First-principles data

Formula	Symmetry	Theory	min. optical phonon freq. at Γ (imag. as negative) [cm⁻¹]
CaP2Pb2	P-3m1, No. 164	PET-MAD-S 1.6 (machine-learned potential)	41.59